DFT results

According to HSE06 on r²SCAN+rVV10 geometries, F_O at the 180° domain wall on (010) in polar orthorhombic Hf₀.₅Zr₀.₅O₂ (space group Pca2_1) (with the tetragonal pattern reversed and the polar layers in register, which is locally Pbca, cations ordered in planes that alternate along c, charge +1, defect at (0.25, 0.75, 0.25) of the non-polar parent's cell, 3-fold O site, one defect per 53 Å² of wall, wall moving with oxygen crossing the cation plane) (remark: not checked against measurements; uncorrected for its images' field, which can attract the wall) has an E_b (wall step through the defect, easier direction) of 0.877 eV, a harder-direction activation barrier for a domain-wall step across the defect of 0.953 eV, an overall barrier to wall passage through the defect, lower-barrier direction of 0.966 eV and a ΔE_barrier for the DW to pass the defect, overall, harder direction of 0.968 eV. At the r²SCAN on r²SCAN+rVV10 geometries level, V substituting for Nb at a (112̄0)-oriented 180° domain wall in R3c LiNbO₃ (the Y wall, charge 0, defect at (0, 0, 0) of the non-polar parent's rhombohedral cell, one defect per 82 Å² of wall) (remark: not checked against measurements) shows an E_b (wall step through the defect, easier direction) of 0.340 eV, a harder-direction activation barrier for a domain-wall step across the defect of 0.341 eV, an overall barrier to wall passage through the defect, lower-barrier direction of 0.464 eV, a ΔE_barrier for the DW to pass the defect, overall, harder direction of 0.465 eV and an E_b of the pristine domain wall (same wall area) of 0.214 eV. According to HSE06 on r²SCAN+rVV10 geometries, N_O at the 180° domain wall on (010) in polar orthorhombic Hf₀.₅Zr₀.₅O₂ (space group Pca2_1) (with the tetragonal pattern kept and the polar layers in register, cations ordered in planes that alternate along c, charge -1, defect at (0.25, 0.25, 0.25) of the non-polar parent's cell, 4-fold O site, one defect per 53 Å² of wall, wall moving with oxygen staying in its cation tetrahedron) (remark: not checked against measurements; uncorrected for its images' field, which can attract the wall) has an E_b (wall step through the defect, easier direction) of 0.102 eV, a harder-direction activation barrier for a domain-wall step across the defect of 0.333 eV, an overall barrier to wall passage through the defect, lower-barrier direction of 0.360 eV and a ΔE_barrier for the DW to pass the defect, overall, harder direction of 0.374 eV. According to LDA on r²SCAN+rVV10 geometries, substitutional Y on the Hf site with a paired O vacancy at the 180° domain boundary on the (010) plane in polar Pca2₁ Hf₀.₅Zr₀.₅O₂ (with the tetragonal pattern reversed and the polar layers in register, which is locally Pbca, cations ordered in planes that alternate along c, charge +1, defect at (0, 0, 0) and (0.25, -0.25, 0.25) of the non-polar parent's cell, 3-fold O site, one defect per 53 Å² of wall, wall moving with oxygen crossing the cation plane) (remark: not checked against measurements; uncorrected for its images' field, which can attract the wall) has an E_b (wall step through the defect, easier direction) of 0.925 eV, a harder-direction activation barrier for a domain-wall step across the defect of 1.040 eV, an overall barrier to wall passage through the defect, lower-barrier direction of 1.009 eV and a ΔE_barrier for the DW to pass the defect, overall, harder direction of 1.040 eV. According to r²SCAN on r²SCAN+rVV10 geometries, Hf in place of Al at the 180° domain wall on (10-10) in wurtzite AlN (the zigzag inversion boundary IDB*, charge +1, one defect per 185 Å² of wall, wall moving held flat) (remark: not checked against measurements; uncorrected for its images' field, which can attract the wall) has an E_b (wall step through the defect, easier direction) of 5.527 eV, a harder-direction activation barrier for a domain-wall step across the defect of 5.543 eV, an overall barrier to wall passage through the defect, lower-barrier direction of 6.036 eV and a ΔE_barrier for the DW to pass the defect, overall, harder direction of 6.036 eV. According to LDA on r²SCAN+rVV10 geometries, As_N substitutional defect at the 180° DW on (101̄0) in wz-AlN (the zigzag inversion boundary IDB*, charge 0, one defect per 185 Å² of wall, wall moving held flat) (remark: not checked against measurements) has an E_b (wall step through the defect, easier direction) of 5.613 eV, a harder-direction activation barrier for a domain-wall step across the defect of 5.725 eV, an overall barrier to wall passage through the defect, lower-barrier direction of 5.837 eV, a ΔE_barrier for the DW to pass the defect, overall, harder direction of 5.842 eV and an E_b of the pristine domain wall (same wall area) of 5.791 eV. At the LDA on r²SCAN+rVV10 geometries level, Si_Hf at the 180° domain wall on (010) in polar orthorhombic HfO₂ (space group Pca2_1) (with the tetragonal pattern reversed and the polar layers in register, which is locally Pbca, charge 0, defect at (0, 0, 0) of the non-polar parent's cell, one defect per 53 Å² of wall, wall moving with oxygen crossing the cation plane) (remark: not checked against measurements) shows an E_b (wall step through the defect, easier direction) of 0.428 eV, a harder-direction activation barrier for a domain-wall step across the defect of 0.789 eV, an overall barrier to wall passage through the defect, lower-barrier direction of 1.164 eV, a ΔE_barrier for the DW to pass the defect, overall, harder direction of 1.175 eV and an E_b of the pristine domain wall (same wall area) of 0.840 eV. According to r²SCAN on r²SCAN+rVV10 geometries, C in place of N at the 180° domain wall on (21-30) in wurtzite AlN (an IDB* with a kink every 2½ cells, whose step moves those kinks, charge -1, one defect per 82 Å² of wall) (remark: not checked against measurements; uncorrected for its images' field, which can attract the wall) has an E_b (wall step through the defect, easier direction) of 0.885 eV, a harder-direction activation barrier for a domain-wall step across the defect of 0.885 eV, an overall barrier to wall passage through the defect, lower-barrier direction of 1.102 eV and a ΔE_barrier for the DW to pass the defect, overall, harder direction of 1.116 eV. According to r²SCAN on r²SCAN+rVV10 geometries, Sr in place of Hf at the 180° domain wall on (010) in polar orthorhombic (Pca21) HfO2 (with the tetragonal pattern reversed and the polar layers in register, which is locally Pbca, charge -2, defect at (0, 0, 0) of the non-polar parent's cell, one defect per 53 Å² of wall, wall moving with oxygen crossing the cation plane) (remark: not checked against measurements; uncorrected for its images' field, which can attract the wall) has an E_b (wall step through the defect, easier direction) of 0.890 eV, a harder-direction activation barrier for a domain-wall step across the defect of 0.972 eV, an overall barrier to wall passage through the defect, lower-barrier direction of 1.006 eV and a ΔE_barrier for the DW to pass the defect, overall, harder direction of 1.114 eV. According to PBEsol on r²SCAN+rVV10 geometries, polar orthorhombic Pca2₁ HfO₂ with an O vacancy at the 180° domain wall on (010) (with the tetragonal pattern kept and the polar layers in register, charge 0, defect at (0.25, 0.75, 0.25) of the non-polar parent's cell, 3-fold O site, one defect per 53 Å² of wall, wall moving with oxygen staying in its cation tetrahedron) (remark: not checked against measurements) has an E_b (wall step through the defect, easier direction) of 0.128 eV, a harder-direction activation barrier for a domain-wall step across the defect of 0.128 eV, an overall barrier to wall passage through the defect, lower-barrier direction of 0.296 eV, a ΔE_barrier for the DW to pass the defect, overall, harder direction of 0.297 eV and an E_b of the pristine domain wall (same wall area) of 0.234 eV. According to LDA on r²SCAN+rVV10 geometries, a vacancy of O at the 180° domain wall on (100) in polar orthorhombic (Pca21) Hf0.5Zr0.5O2 (with the tetragonal pattern reversed and the polar layers in register, cations ordered in planes that alternate along c, charge 0, defect at (0.25, 0.25, 0.25) of the non-polar parent's cell, 4-fold O site, one defect per 51 Å² of wall, wall moving with oxygen crossing the cation plane) (remark: not checked against measurements) has an E_b (wall step through the defect, easier direction) of 0.065 eV, a harder-direction activation barrier for a domain-wall step across the defect of 0.222 eV, an overall barrier to wall passage through the defect, lower-barrier direction of 0.244 eV, a ΔE_barrier for the DW to pass the defect, overall, harder direction of 0.280 eV and an E_b of the pristine domain wall (same wall area) of 0.138 eV. According to PBEsol on r²SCAN+rVV10 geometries, substitutional La on the Zr site with a paired O vacancy at the 180° domain boundary on the (010) plane in polar Pca2₁ ZrO₂ (with the tetragonal pattern reversed and the polar layers in register, which is locally Pbca, charge +1, defect at (0, 0, 0) and (-0.25, -0.25, -0.25) of the non-polar parent's cell, 3-fold O site, one defect per 54 Å² of wall, wall moving with oxygen crossing the cation plane) (remark: not checked against measurements; the defect changes its form as the wall passes; a layer can be half reversed, so the wall's places are only nominal; uncorrected for its images' field, which can attract the wall) has an E_b (wall step through the defect, easier direction) of 0.641 eV, a harder-direction activation barrier for a domain-wall step across the defect of 1.739 eV, an overall barrier to wall passage through the defect, lower-barrier direction of 0.753 eV and a ΔE_barrier for the DW to pass the defect, overall, harder direction of 1.816 eV. At the LDA on r²SCAN+rVV10 geometries level, an O vacancy at the 180° domain wall on (100) in tetragonal PbTiO₃ (with a and b clamped to SrTiO3, charge +2, defect at (0.5, 0.5, 0) of the non-polar parent's cell, one defect per 145 Å² of wall, wall moving held flat) (remark: not checked against measurements; uncorrected for its images' field, which can attract the wall; may not be converged with the cell's length) shows an E_b (wall step through the defect, easier direction) of 0.533 eV, a harder-direction activation barrier for a domain-wall step across the defect of 0.535 eV, an overall barrier to wall passage through the defect, lower-barrier direction of 1.173 eV and a ΔE_barrier for the DW to pass the defect, overall, harder direction of 1.173 eV. According to r²SCAN+rVV10, Sr_Hf at the 180° domain wall on (100) in polar orthorhombic Hf₀.₅Zr₀.₅O₂ (space group Pca2_1) (with the tetragonal pattern reversed and the polar layers in register, cations ordered in planes that alternate along c, charge -2, defect at (0, 0, 0) of the non-polar parent's cell, one defect per 51 Å² of wall, wall moving with oxygen crossing the cation plane) (remark: not checked against measurements; uncorrected for its images' field, which can attract the wall) has an E_b (wall step through the defect, easier direction) of 0.055 eV, a harder-direction activation barrier for a domain-wall step across the defect of 0.303 eV, an overall barrier to wall passage through the defect, lower-barrier direction of 0.447 eV and a ΔE_barrier for the DW to pass the defect, overall, harder direction of 0.480 eV. According to r²SCAN+rVV10, Ge_Ga substitutional defect at the 180° DW on (101̄0) in wz-GaN (the zigzag inversion boundary IDB*, charge +1, one defect per 99 Å² of wall, wall moving held flat) (remark: not checked against measurements; uncorrected for its images' field, which can attract the wall) has an E_b (wall step through the defect, easier direction) of 3.562 eV, a harder-direction activation barrier for a domain-wall step across the defect of 3.704 eV, an overall barrier to wall passage through the defect, lower-barrier direction of 3.598 eV and a ΔE_barrier for the DW to pass the defect, overall, harder direction of 3.704 eV. At the r²SCAN+rVV10 level, Al in place of Zr at the 180° domain wall on (010) in polar orthorhombic (Pca21) ZrO2 (with the tetragonal pattern reversed and the polar layers in register, which is locally Pbca, charge -1, defect at (0, 0, 0) of the non-polar parent's cell, one defect per 54 Å² of wall, wall moving with oxygen crossing the cation plane) (remark: not checked against measurements; uncorrected for its images' field, which can attract the wall) shows an E_b (wall step through the defect, easier direction) of 0.503 eV, a harder-direction activation barrier for a domain-wall step across the defect of 0.745 eV, an overall barrier to wall passage through the defect, lower-barrier direction of 0.885 eV and a ΔE_barrier for the DW to pass the defect, overall, harder direction of 0.892 eV. According to r²SCAN on r²SCAN+rVV10 geometries, Er in place of Hf at the 180° domain wall on (010) in polar orthorhombic (Pca21) Hf0.5Zr0.5O2 (with the tetragonal pattern reversed and the polar layers in register, which is locally Pbca, cations ordered in planes that alternate along c, charge -1, defect at (0, 0, 0) of the non-polar parent's cell, one defect per 53 Å² of wall, wall moving with oxygen crossing the cation plane) (remark: not checked against measurements; uncorrected for its images' field, which can attract the wall) has an E_b (wall step through the defect, easier direction) of 0.876 eV, a harder-direction activation barrier for a domain-wall step across the defect of 0.907 eV, an overall barrier to wall passage through the defect, lower-barrier direction of 0.876 eV and a ΔE_barrier for the DW to pass the defect, overall, harder direction of 0.907 eV. At the r²SCAN+rVV10 level, Sc in place of Al paired with O in place of N at the 180° domain wall on (21-30) in wurtzite AlN (an IDB* with a kink every 2½ cells, whose step moves those kinks, charge +1, defect at (0.333, 0.667, 0) and (0.333, 0.667, 0.5) of the non-polar parent's cell, one defect per 82 Å² of wall) (remark: not checked against measurements; uncorrected for its images' field, which can attract the wall) shows an E_b (wall step through the defect, easier direction) of 0.610 eV, a harder-direction activation barrier for a domain-wall step across the defect of 0.759 eV, an overall barrier to wall passage through the defect, lower-barrier direction of 1.233 eV and a ΔE_barrier for the DW to pass the defect, overall, harder direction of 1.548 eV. At the PBEsol on r²SCAN+rVV10 geometries level, a proton bound to O at the 180° domain wall on (100) in polar orthorhombic (Pca21) ZrO2 (with the tetragonal pattern reversed and the polar layers in register, charge +1, defect at (0.25, 0.75, 0.25) of the non-polar parent's cell, 3-fold O site, one defect per 51 Å² of wall, wall moving with oxygen crossing the cation plane) (remark: not checked against measurements; uncorrected for its images' field, which can attract the wall) shows an E_b (wall step through the defect, easier direction) of 0.000 eV, a harder-direction activation barrier for a domain-wall step across the defect of 0.162 eV, an overall barrier to wall passage through the defect, lower-barrier direction of 0.392 eV and a ΔE_barrier for the DW to pass the defect, overall, harder direction of 0.402 eV. According to r²SCAN+rVV10, Ta in place of Hf paired with N in place of O at the 180° domain wall on (010) in polar orthorhombic (Pca21) HfO2 (with the tetragonal pattern reversed and the polar layers in register, which is locally Pbca, charge 0, defect at (0, 0, 0) and (0.25, -0.25, -0.25) of the non-polar parent's cell, 3-fold O site, one defect per 53 Å² of wall, wall moving with oxygen crossing the cation plane) (remark: not checked against measurements) has an E_b (wall step through the defect, easier direction) of 0.862 eV, a harder-direction activation barrier for a domain-wall step across the defect of 1.224 eV, an overall barrier to wall passage through the defect, lower-barrier direction of 0.862 eV, a ΔE_barrier for the DW to pass the defect, overall, harder direction of 1.260 eV and an E_b of the pristine domain wall (same wall area) of 0.826 eV. According to PBEsol on r²SCAN+rVV10 geometries, wurtzite GaN with a nitrogen vacancy at a 180° domain wall on the (101̄0) plane (the zigzag inversion boundary IDB*, charge +3, one defect per 99 Å² of wall, wall moving held flat) (remark: not checked against measurements; one structure has almost no gap; uncorrected for its images' field, which can attract the wall) has an E_b (wall step through the defect, easier direction) of 2.195 eV, a harder-direction activation barrier for a domain-wall step across the defect of 2.897 eV, an overall barrier to wall passage through the defect, lower-barrier direction of 3.761 eV and a ΔE_barrier for the DW to pass the defect, overall, harder direction of 3.762 eV. According to LDA on r²SCAN+rVV10 geometries, Si in place of Al at the 180° domain wall on (10-10) in wurtzite AlN (the zigzag inversion boundary IDB*, at +4% biaxial strain across the polar axis, charge +1, one defect per 94 Å² of wall, wall moving held flat) (remark: not checked against measurements; uncorrected for its images' field, which can attract the wall) has an E_b (wall step through the defect, easier direction) of 2.263 eV, a harder-direction activation barrier for a domain-wall step across the defect of 2.414 eV, an overall barrier to wall passage through the defect, lower-barrier direction of 2.352 eV and a ΔE_barrier for the DW to pass the defect, overall, harder direction of 2.414 eV. At the LDA on r²SCAN+rVV10 geometries level, Ca_Al substitutional defect at the 180° DW on (112̄0) in wz-AlN (the armchair inversion boundary, charge -1, one defect per 107 Å² of wall, wall moving held flat) (remark: not checked against measurements; uncorrected for its images' field, which can attract the wall) shows an E_b (wall step through the defect, easier direction) of 1.742 eV, a harder-direction activation barrier for a domain-wall step across the defect of 1.742 eV, an overall barrier to wall passage through the defect, lower-barrier direction of 2.076 eV and a ΔE_barrier for the DW to pass the defect, overall, harder direction of 2.076 eV. At the LDA on r²SCAN+rVV10 geometries level, Ti in place of Hf at the 180° domain wall on (010) in polar orthorhombic (Pca21) HfO2 (with the tetragonal pattern kept and the polar layers in register, charge 0, defect at (0, 0, 0) of the non-polar parent's cell, one defect per 53 Å² of wall, wall moving with oxygen staying in its cation tetrahedron) (remark: not checked against measurements) shows an E_b (wall step through the defect, easier direction) of 0.228 eV, a harder-direction activation barrier for a domain-wall step across the defect of 0.269 eV, an overall barrier to wall passage through the defect, lower-barrier direction of 0.376 eV, a ΔE_barrier for the DW to pass the defect, overall, harder direction of 0.378 eV and an E_b of the pristine domain wall (same wall area) of 0.191 eV.